PbI$_{2}$ in No. 164 was studied in DD-RSH-CAM, where its theoretical band gap by DD-RSH-CAM equals 3.17 eV. Experiment gives PbI2 (P-3m1) a band gap of 2.55 eV (2H, series limit of Wannier exciton lines, optical absorption).